Computed values

Within PBEsol on rescaled r2SCAN geometries, a free-standing 1.35 nm diameter [110] nanowire of CoSi [P213] (84 atoms per repeat, as Co42Si42) (remark: this method missed its lab check on elements' work functions) is found to have a workfunction ϕ of 4.68 eV.